Relaxed structures from a DFT study of interstitial O near the interface of amorphous ZrO2 on amorphous Al2O3

They can include metastable forms and reference structures, such as a clean host or a free molecule. Learned potentials proposed many of the starting structures, and made any amorphous part.

A periodic cell (Al52O159Zr40, charge -2), relaxed in r2SCAN:
251
Lattice="11 0 0 0 11 0 0 0 23.5601" pbc="T T T"
O 0.722 4.51 0.134
Al 3.3 7.134 0.074
Zr 0.042 6.561 0.172
Zr 4.653 2.267 0.427
Zr 1.117 9.459 0.379
O 9.621 3.104 0.499
O 3.753 5.409 0.537
O 2.314 0.143 0.57
O 7.08 7.234 0.559
Zr 8.138 1.786 0.792
Zr 4.477 9.988 1.035
O 10.092 8.288 1.054
Zr 8.029 8.926 1.054
O 1.688 7.55 1.254
O 4.388 7.778 1.411
O 8.617 10.931 1.365
O 7.449 4.98 1.614
O 0.854 1.947 1.66
O 6.308 9.83 1.76
Zr 5.369 5.816 1.888
O 4.327 1.081 1.99
O 5.013 3.68 2.005
O 10.233 5.87 2.119
Zr 10.996 3.817 2.16
O 0.765 9.799 2.396
O 6.932 1.609 2.5
O 3.335 9.876 2.71
Zr 2.084 0.607 2.772
O 1.615 4.337 3.064
Zr 10.62 8.069 3.075
O 8.48 8.953 3.121
Zr 2.97 7.944 3.277
Zr 8.274 5.352 3.439
O 3.929 6.154 3.37
O 6.636 6.707 3.392
Zr 7.386 10.807 3.47
Zr 5.185 2.386 3.588
O 9.488 3.603 3.572
O 1.244 7.079 3.904
O 3.277 1.631 4.104
O 9.088 0.736 4.158
O 6.938 3.925 4.233
O 9.374 6.97 4.406
O 0.981 0.744 4.475
O 6.03 9.562 4.472
Zr 2.661 5 4.614
O 4.404 3.913 4.71
Zr 7.43 7.981 4.907
O 6.546 1.381 5.002
Zr 8.352 2.494 5.02
O 10.883 8.968 4.989
O 3.41 8.417 5.187
Zr 10.389 10.853 5.543
O 1.794 3.416 5.634
O 7.508 5.998 5.719
O 8.445 9.707 5.663
Zr 2.338 1.426 5.996
Zr 5.816 4.766 6.017
Zr 10.876 7.151 6.092
O 4.17 0.474 6.242
O 1.59 5.943 6.167
Zr 4.741 9.499 6.222
O 9.989 1.947 6.284
O 10.179 5.171 6.271
O 4.164 5.963 6.412
O 7.691 3.463 6.72
O 6.486 8.364 6.699
O 1.275 10.889 6.791
O 4.845 3.34 7.247
Zr 0.74 4.16 7.224
O 1.071 8.095 7.485
Zr 5.662 1.499 7.625
Zr 8.495 5.227 7.576
Zr 7.763 9.796 7.611
O 9.886 10.504 7.601
O 7.721 0.896 7.737
Zr 2.904 6.958 7.655
O 9.386 7.262 7.686
O 1.562 2.373 7.9
O 6.433 5.348 7.992
O 3.709 8.804 8.01
O 5.771 10.413 7.973
Zr 9.518 1.689 8.294
O 10.019 3.765 8.412
Zr 0.718 9.886 8.478
O 1.576 5.466 8.568
O 3.886 1.06 8.754
Zr 5.094 4.371 9.143
O 6.045 2.523 9.361
O 4.019 6.169 9.405
O 10.984 0.806 9.517
O 8.332 9.287 9.472
O 8.566 5.533 9.628
Zr 4.306 10.244 9.713
Zr 2.194 1.806 9.798
O 2.135 10.455 9.827
Zr 9.408 7.451 9.915
O 3.199 3.653 9.972
O 10.995 8.772 10.07
O 8.915 2.266 10.181
O 5.683 8.599 10.17
O 2.241 7.407 10.523
Zr 1.999 5.372 10.552
O 5.902 0.14 10.7
O 0.715 3.715 10.665
Zr 9.598 4.111 10.761
O 10.695 6.14 11.02
O 5.652 4.345 11.106
Zr 4.41 7.392 11.11
Zr 7.23 9.68 11.204
O 3.652 1.26 11.292
Zr 5.487 2.191 11.341
Zr 10.209 0.839 11.477
O 8.234 7.737 11.499
O 3.628 9.238 11.516
Zr 1.507 9.007 11.637
O 1.293 1.461 11.751
O 8.385 0.154 11.986
O 3.339 5.761 12.251
O 10.163 2.657 12.366
Al 0.847 3.18 12.415
O 5.837 6.638 12.413
O 10.954 10.127 12.351
O 9.094 4.897 12.644
O 6.801 1.955 12.805
Al 5.164 4.907 12.835
Al 2.785 1.212 12.878
Al 10.458 6.239 12.876
O 0.956 7.467 13.019
O 4.684 3.116 13.113
Al 7.386 7.348 13.107
O 6.851 9.117 13.142
O 0.817 4.901 13.156
O 2.108 10.441 13.439
Al 8.156 1.155 13.625
O 2.11 2.82 13.594
O 4.285 0.59 13.743
Al 2.404 6.572 13.672
O 9.014 7.004 13.926
O 9.843 0.647 13.985
O 6.642 4.539 14.04
O 3.469 8.041 14.059
Al 0.352 10.635 14.134
Al 5.559 1.76 14.171
Al 8.352 4.335 14.191
Al 3.62 9.988 14.389
O 4.505 5.583 14.544
O 8.643 2.665 14.589
O 6.91 0.445 14.733
Al 6.782 9.675 14.839
Al 1.602 4.055 14.854
O 6.665 7.315 14.921
Al 4.841 7.347 15.037
Al 10.274 2.058 15.144
O 0.892 1.136 15.152
O 2.041 5.793 15.252
Al 5.507 4.423 15.403
O 5.094 9.404 15.396
O 10.899 3.795 15.454
O 10.868 9.579 15.453
O 5.319 2.66 15.732
Al 8.373 7.268 15.731
O 8.217 9.178 15.786
O 8.531 5.134 15.873
O 3.154 10.826 15.936
Al 2.252 1.326 16.225
O 2.462 3.171 16.181
O 10.073 7.01 16.403
O 9.75 1.178 16.59
Al 10.338 5.164 16.582
Al 9.326 10.374 16.559
O 4.259 7.135 16.727
Al 0.093 8.398 16.73
Al 2.423 6.235 16.985
O 5.903 4.898 17.087
Al 4.37 10.215 17.134
O 1.677 7.872 17.366
Al 5.625 2.241 17.453
Al 7.705 4.848 17.506
O 0.837 5.432 17.514
O 7.477 6.967 17.537
O 7.315 2.871 17.632
O 5.41 0.548 17.766
Al 8.582 1.664 17.769
Al 5.686 7.431 17.787
O 10.335 9.623 17.847
O 8.036 10.995 17.797
O 2.557 1.517 17.937
Al 2.578 3.357 17.971
O 5.558 9.15 17.998
O 9.63 4.436 18.113
O 3.25 5.106 18.141
O 3.009 10.03 18.371
O 4.485 3.085 18.624
Al 4.97 4.903 18.665
Al 6.729 10.297 18.735
Al 2.165 8.628 18.884
O 1.179 3.486 19.134
Al 0.203 5.002 19.183
O 9.215 2.048 19.347
O 7.642 5.133 19.294
O 5.377 6.556 19.279
Al 2.713 0.469 19.43
Al 8.008 7.013 19.397
Al 10.698 10.337 19.421
O 7.568 8.883 19.576
O 0.875 0.593 19.713
O 9.722 6.963 19.671
Al 8.815 3.836 19.76
O 0.733 8.979 19.864
O 1.125 6.219 20.16
O 3.082 7.88 20.155
O 6.692 0.393 20.272
Al 0.991 2.252 20.383
O 2.748 1.958 20.485
O 5.328 4.439 20.471
Al 3.969 3.185 20.585
Al 0.024 7.549 20.608
O 9.46 10.75 20.579
Al 8.259 1.248 20.681
O 10.254 4.253 20.733
O 3.764 10.602 20.739
O 7.806 3.011 21
Al 2.707 6.28 20.989
Al 5.761 6.106 21.137
O 7.274 7.023 21.141
O 2.967 4.497 21.343
Al 7.249 8.764 21.306
Al 5.278 0.275 21.446
Al 3.983 8.848 21.378
O 5.065 2.219 21.602
O 5.662 9.37 21.725
Al 6.381 3.472 21.823
O 4.346 6.938 21.921
O 0.441 2.399 22.089
O 0.082 8.072 22.318
Al 9.508 10.621 22.333
O 8.453 1.016 22.463
Al 10.345 3.859 22.534
O 6.43 5.09 22.556
O 1.961 6.345 22.644
O 8.376 9.287 22.576
O 9.413 5.514 22.953
O 3.114 8.92 23.029
Al 2.488 4.543 23.113
O 0.049 10.956 23.078
O 5.099 0.363 23.23
O 2.76 2.772 23.445
Al 1.264 1.53 23.491
O 6.589 2.731 23.486
Al 7.749 5.708 23.543

A periodic cell (Al52O159Zr40, charge -2), relaxed in r2SCAN:
251
Lattice="11 0 0 0 11 0 0 0 23.5601" pbc="T T T"
O 0.695 4.547 0.14
Al 3.285 7.166 0.073
Zr 0.018 6.6 0.169
Zr 4.626 2.295 0.419
Zr 1.1 9.499 0.389
O 9.586 3.145 0.519
O 3.737 5.44 0.533
O 2.292 0.188 0.571
O 7.072 7.258 0.568
Zr 8.114 1.821 0.791
O 10.081 8.331 1.049
Zr 8.018 8.955 1.027
Zr 4.479 10.024 1.035
O 1.659 7.584 1.261
O 4.377 7.807 1.408
O 8.601 10.97 1.382
O 7.426 4.998 1.614
O 0.828 1.978 1.668
O 6.307 9.854 1.751
Zr 5.356 5.844 1.889
O 4.338 1.099 1.981
O 4.998 3.699 2.001
O 10.204 5.907 2.119
Zr 10.985 3.851 2.164
O 0.748 9.841 2.398
O 6.945 1.635 2.542
O 3.32 9.907 2.697
Zr 2.075 0.642 2.774
O 1.606 4.377 3.054
Zr 10.618 8.101 3.071
O 8.493 8.982 3.106
Zr 2.965 7.972 3.268
Zr 8.273 5.381 3.432
O 3.925 6.179 3.361
O 6.636 6.74 3.388
Zr 7.436 10.828 3.466
Zr 5.185 2.41 3.584
O 9.497 3.644 3.59
O 1.239 7.107 3.909
O 3.267 1.681 4.082
O 9.106 0.782 4.19
O 6.942 3.948 4.219
O 9.386 7.007 4.409
O 0.991 0.774 4.488
O 6.07 9.596 4.458
Zr 2.661 5.024 4.608
O 4.406 3.943 4.687
Zr 7.458 8.006 4.891
Zr 8.368 2.534 5.038
O 10.906 9 4.997
O 6.543 1.449 5.091
O 3.425 8.439 5.16
O 1.809 3.435 5.628
Zr 10.423 10.881 5.577
O 7.523 6.014 5.689
O 8.479 9.75 5.654
Zr 2.365 1.435 6.003
Zr 5.808 4.788 5.995
O 4.189 0.454 6.145
Zr 10.918 7.19 6.092
O 1.604 5.957 6.164
Zr 4.773 9.506 6.192
O 10.008 1.991 6.338
O 10.18 5.201 6.263
O 4.166 5.993 6.378
O 7.678 3.507 6.711
O 6.535 8.365 6.678
O 1.298 10.901 6.795
O 4.842 3.367 7.209
Zr 0.725 4.171 7.195
Zr 5.741 1.529 7.493
Zr 8.471 5.288 7.52
O 1.111 8.114 7.522
O 9.416 7.325 7.649
Zr 7.811 9.808 7.593
O 9.937 10.532 7.634
Zr 2.951 6.961 7.668
O 7.8 0.916 7.758
O 1.532 2.385 7.881
O 5.836 10.435 7.887
O 6.406 5.392 7.961
O 3.779 8.802 8.004
Zr 9.568 1.701 8.346
O 9.974 3.791 8.432
Zr 0.777 9.904 8.528
O 3.992 1.076 8.613
O 1.495 5.502 8.554
Zr 5.087 4.385 9.124
O 6.186 2.573 9.215
O 3.969 6.196 9.413
O 8.375 9.285 9.457
O 0.047 0.835 9.567
O 8.539 5.628 9.557
Zr 2.337 1.764 9.7
Zr 4.396 10.236 9.677
O 2.262 10.57 9.683
O 3.167 3.681 9.815
Zr 9.49 7.522 9.88
O 0.06 8.838 10.174
O 5.667 8.592 10.317
O 9.011 2.293 10.365
O 6.127 0.129 10.529
Zr 1.996 5.308 10.508
Zr 9.543 4.255 10.637
O 0.566 3.731 10.802
O 2.229 7.321 10.796
O 10.621 6.153 11.018
O 3.971 1.37 11.104
O 5.749 4.239 11.055
Zr 5.844 2.116 11.195
Zr 7.312 9.634 11.204
Zr 4.323 7.418 11.341
Zr 10.341 0.891 11.529
O 8.291 7.692 11.466
O 3.584 9.358 11.465
O 1.65 1.666 11.716
Zr 1.557 8.938 11.927
O 8.561 0.099 12.083
O 3.368 5.399 12.113
O 5.88 6.501 12.373
Al 0.885 3.205 12.524
O 0.09 10.314 12.485
O 9.202 4.632 12.646
Al 3.239 1.894 12.709
Al 5.151 4.797 12.769
O 6.858 1.803 12.873
Al 10.4 6.194 12.873
O 10.511 2.217 13.022
O 4.701 2.972 12.988
O 0.84 4.978 13.137
Al 7.384 7.257 13.053
O 0.792 7.417 13.095
O 6.927 9.03 13.087
O 3.506 7.549 13.444
Al 2.225 6.285 13.501
O 4.149 0.68 13.675
O 2.212 3.03 13.684
Al 8.14 0.921 13.769
O 2.049 9.85 13.791
O 8.953 6.829 13.89
O 6.662 4.391 13.978
Al 5.588 1.635 14.177
Al 8.366 4.172 14.204
Al 0.404 10.497 14.29
Al 3.61 10.198 14.428
O 4.516 5.4 14.483
O 9.587 0.214 14.578
O 6.73 0.252 14.741
O 8.595 2.495 14.658
Al 4.725 7.231 14.801
Al 6.686 9.447 14.808
O 6.612 7.265 14.87
O 4.913 9.14 14.939
Al 1.6 4.065 14.999
O 0.951 1.056 15.089
Al 10.3 1.981 15.09
O 2.054 5.782 15.241
O 10.871 3.793 15.415
Al 5.56 4.349 15.375
O 10.919 9.405 15.534
O 5.344 2.587 15.72
Al 8.316 7.219 15.721
O 8.171 9.083 15.763
O 8.483 5.023 15.87
O 3.338 10.98 16.011
Al 2.215 1.342 16.271
O 2.433 3.151 16.267
Al 9.37 10.417 16.333
O 9.988 6.932 16.428
Al 10.291 5.113 16.578
O 4.191 7.092 16.569
O 10.009 1.333 16.75
Al 10.988 8.312 16.851
Al 2.414 6.25 16.961
O 5.859 4.83 17.076
O 1.62 7.84 17.433
Al 4.262 10.391 17.38
Al 5.644 2.297 17.486
Al 7.663 4.82 17.505
O 0.815 5.405 17.477
O 7.404 6.935 17.469
O 8.019 0.09 17.612
Al 5.614 7.455 17.629
O 7.341 2.889 17.662
O 5.55 9.217 17.737
Al 8.679 1.716 17.752
O 10.227 9.648 17.827
O 5.398 0.627 17.939
O 2.523 1.502 18
Al 2.567 3.361 18.035
O 9.614 4.442 18.142
O 3.208 5.138 18.165
O 2.905 10.05 18.456
O 4.444 3.116 18.646
Al 6.757 10.364 18.606
Al 4.93 4.952 18.656
Al 2.074 8.621 18.929
O 1.156 3.509 19.159
Al 0.18 5.012 19.159
O 5.34 6.633 19.183
O 7.598 5.156 19.283
Al 7.918 7.042 19.33
O 9.206 2.068 19.389
Al 10.617 10.376 19.376
Al 2.615 0.502 19.529
O 7.476 8.928 19.472
O 9.635 7.028 19.632
O 0.798 0.62 19.772
Al 8.782 3.862 19.767
O 0.641 9.012 19.864
O 1.057 6.259 20.148
O 3.024 7.917 20.189
O 6.694 0.395 20.269
Al 0.907 2.294 20.411
O 2.678 2.005 20.54
O 5.271 4.514 20.465
Al 3.921 3.228 20.596
Al 10.929 7.576 20.598
O 9.39 10.75 20.561
Al 8.225 1.28 20.687
O 10.226 4.275 20.744
O 3.722 10.643 20.765
O 7.757 3.043 20.995
Al 2.643 6.312 20.991
Al 5.729 6.167 21.124
O 7.219 7.102 21.081
Al 7.219 8.849 21.225
Al 5.266 0.303 21.428
O 2.917 4.538 21.35
Al 3.95 8.88 21.397
O 5.036 2.266 21.59
O 5.629 9.407 21.703
Al 6.345 3.523 21.82
O 4.319 6.979 21.921
O 0.39 2.432 22.122
O 0.026 8.085 22.306
Al 9.489 10.644 22.31
O 8.453 1.055 22.467
Al 10.31 3.896 22.549
O 6.422 5.144 22.534
O 8.329 9.327 22.55
O 1.933 6.386 22.653
O 9.387 5.545 22.952
O 3.092 8.956 23.043
Al 2.46 4.58 23.123
O 0.026 10.971 23.067
O 5.091 0.398 23.216
Al 1.239 1.567 23.498
O 2.731 2.81 23.454
O 6.562 2.772 23.484
Al 7.731 5.731 23.551

A periodic cell (Al52O159Zr40, charge -2), relaxed in r2SCAN:
251
Lattice="11 0 0 0 11 0 0 0 23.5601" pbc="T T T"
Al 3.285 7.135 0.048
O 0.711 4.512 0.134
Zr 0.028 6.557 0.155
Zr 4.636 2.295 0.419
Zr 1.105 9.457 0.369
O 9.616 3.105 0.516
O 3.731 5.41 0.52
O 2.309 0.144 0.568
O 7.085 7.233 0.563
Zr 8.126 1.806 0.815
Zr 4.465 9.993 1.001
O 10.091 8.278 1.059
Zr 8.036 8.915 1.058
O 1.683 7.541 1.235
O 4.377 7.777 1.38
O 8.584 10.942 1.407
O 7.447 4.96 1.614
O 0.852 1.935 1.671
O 6.293 9.818 1.74
Zr 5.351 5.805 1.868
O 4.319 1.105 1.984
O 5.008 3.691 1.991
O 10.237 5.859 2.115
Zr 10.991 3.809 2.162
O 0.79 9.764 2.4
O 6.936 1.624 2.551
O 3.356 9.88 2.686
Zr 2.085 0.589 2.772
O 1.611 4.314 3.062
Zr 10.641 8.014 3.071
O 8.469 8.938 3.118
Zr 2.957 7.931 3.201
O 3.919 6.149 3.345
Zr 8.254 5.31 3.443
O 6.62 6.678 3.378
Zr 7.36 10.787 3.424
Zr 5.158 2.398 3.587
O 9.472 3.564 3.57
O 1.265 7.011 3.859
O 3.277 1.604 4.12
O 9.028 0.659 4.234
O 6.915 3.89 4.229
O 9.372 6.935 4.392
O 0.97 0.708 4.476
O 6.058 9.557 4.477
Zr 2.615 5.036 4.613
O 4.367 3.942 4.661
Zr 7.438 7.941 4.883
Zr 8.333 2.457 5.034
O 10.925 8.923 4.967
O 6.463 1.395 5.075
O 3.406 8.399 5.104
O 1.786 3.404 5.62
Zr 10.398 10.787 5.555
O 7.498 5.947 5.688
O 8.519 9.541 5.712
Zr 2.318 1.4 5.991
Zr 5.765 4.768 5.978
Zr 10.814 7.131 6.116
O 4.131 0.371 6.235
O 1.526 5.932 6.18
Zr 4.726 9.403 6.17
O 10.025 1.934 6.277
O 10.13 5.136 6.264
O 4.092 5.912 6.455
O 7.694 3.407 6.717
O 6.464 8.275 6.666
O 1.273 10.845 6.795
O 4.835 3.227 7.133
Zr 0.682 4.093 7.196
Zr 5.696 1.374 7.421
O 1.042 8.077 7.483
O 7.747 0.778 7.586
Zr 8.459 5.192 7.555
Zr 7.777 9.668 7.608
O 9.9 10.448 7.616
O 9.354 7.258 7.67
Zr 2.799 6.892 7.75
O 1.564 2.328 7.879
O 6.387 5.273 7.946
O 5.788 10.326 7.936
O 3.711 8.733 7.979
Zr 9.497 1.614 8.263
O 9.954 3.708 8.419
O 1.502 5.378 8.543
Zr 0.725 9.852 8.489
O 3.883 0.936 8.78
Zr 5.056 4.19 9.011
O 6.066 2.331 9.191
O 4.069 6.029 9.417
O 0.017 0.772 9.498
O 8.344 9.225 9.497
O 8.543 5.554 9.581
Zr 4.306 10.043 9.591
Zr 2.214 1.744 9.769
O 3.182 3.616 9.824
O 2.162 10.385 9.865
Zr 9.414 7.405 9.96
O 8.856 2.134 10.127
O 10.982 8.741 10.079
O 2.188 7.369 10.175
O 5.767 8.479 10.15
Zr 2.057 5.314 10.51
O 0.731 3.727 10.671
Zr 9.452 4.017 10.72
O 5.856 10.992 10.676
O 5.76 4.09 10.91
O 10.594 6.078 11.136
Zr 4.548 7.183 11.081
Zr 5.581 1.968 11.153
Zr 7.259 9.607 11.232
O 3.661 1.486 11.353
O 3.665 9.027 11.441
Zr 10.241 0.77 11.457
O 8.357 7.779 11.618
Zr 1.569 8.893 11.561
O 1.285 1.437 11.75
O 8.392 0.125 11.98
O 8.16 4.438 12.233
O 3.193 5.946 12.176
O 10.117 2.651 12.271
O 6.076 6.431 12.285
O 0.042 10.085 12.346
Al 0.819 3.149 12.38
Al 6.283 4.582 12.547
O 6.812 1.992 12.707
Al 2.782 1.242 12.893
Al 10.771 6.288 12.909
O 1.15 7.447 13.03
O 0.626 4.762 13.231
Al 7.469 7.248 13.151
O 6.867 9.054 13.169
O 4.991 3.437 13.391
Al 8.239 1.305 13.544
O 2.181 10.528 13.462
O 2.137 2.864 13.56
O 4.366 0.668 13.69
O 9.136 6.331 13.739
Al 2.801 6.62 13.815
O 9.912 0.734 13.919
O 3.606 8.232 14.148
Al 0.411 10.685 14.116
Al 5.632 1.823 14.165
Al 8.48 4.57 14.207
O 6.773 4.797 14.282
Al 3.702 10.086 14.414
O 8.724 2.825 14.508
O 4.378 5.882 14.63
O 7.02 0.54 14.664
Al 1.534 4.111 14.84
Al 6.861 9.778 14.81
O 6.792 7.34 14.938
Al 5.235 4.383 15.046
O 0.901 1.194 15.181
Al 10.286 2.127 15.159
O 1.963 5.858 15.236
Al 4.945 7.507 15.18
O 10.874 9.633 15.422
O 5.225 9.518 15.487
O 10.884 3.834 15.562
O 5.273 2.648 15.734
O 8.245 9.225 15.793
O 3.238 10.943 15.933
O 8.527 5.204 16.071
Al 8.225 7.342 16.08
Al 2.283 1.41 16.218
O 2.474 3.255 16.158
O 9.994 7.11 16.439
O 9.684 1.225 16.552
Al 9.329 10.433 16.563
Al 10.291 5.205 16.689
Al 0.08 8.465 16.712
O 4.248 7.316 16.83
O 5.774 4.869 17.041
Al 2.374 6.296 16.973
Al 4.382 10.329 17.193
O 1.652 7.942 17.347
Al 5.564 2.338 17.442
Al 7.504 4.705 17.444
O 0.817 5.526 17.537
O 7.288 2.872 17.619
O 7.323 7.186 17.64
O 8.025 0.008 17.814
O 5.411 0.654 17.826
Al 8.555 1.676 17.783
O 10.352 9.702 17.835
O 2.547 1.587 17.933
Al 2.581 3.426 17.958
Al 5.573 7.586 17.963
O 3.21 5.188 18.126
O 9.768 4.388 18.226
O 5.471 9.285 18.185
O 2.954 10.106 18.354
O 4.421 3.15 18.648
Al 4.919 4.966 18.629
Al 6.733 10.369 18.814
Al 2.144 8.685 18.871
O 1.251 3.536 19.173
Al 0.241 5.004 19.201
O 7.657 5.16 19.181
Al 2.696 0.526 19.429
O 9.178 2.068 19.354
O 5.308 6.579 19.353
Al 7.968 7.042 19.416
Al 10.693 10.392 19.427
O 7.548 8.938 19.644
O 0.862 0.654 19.71
Al 8.854 3.887 19.749
O 9.671 7.035 19.703
O 0.716 9.026 19.866
O 3.063 7.926 20.141
O 1.1 6.267 20.163
O 6.696 0.456 20.323
Al 1.004 2.299 20.409
O 2.752 1.972 20.524
O 5.361 4.448 20.468
Al 3.972 3.213 20.57
Al 0 7.595 20.605
O 9.46 10.795 20.591
Al 8.265 1.304 20.718
O 3.766 10.63 20.728
O 10.289 4.258 20.769
O 7.846 3.087 21.036
Al 2.687 6.315 20.973
O 7.236 7.015 21.149
Al 5.716 6.108 21.169
O 2.975 4.532 21.325
Al 7.221 8.761 21.352
Al 3.963 8.885 21.37
Al 5.264 0.314 21.456
O 5.06 2.252 21.609
Al 6.38 3.497 21.827
O 5.639 9.388 21.769
O 4.31 6.964 21.927
O 0.431 2.395 22.108
O 0.075 8.096 22.322
Al 9.5 10.637 22.335
O 8.454 1.036 22.492
Al 10.334 3.853 22.548
O 6.38 5.104 22.601
O 1.936 6.349 22.629
O 8.373 9.301 22.591
O 9.393 5.513 22.957
O 3.085 8.934 23.016
Al 2.471 4.552 23.093
O 0.03 10.961 23.102
O 5.089 0.396 23.232
O 2.742 2.784 23.437
Al 1.259 1.532 23.499
O 6.589 2.737 23.493
Al 7.737 5.701 23.553
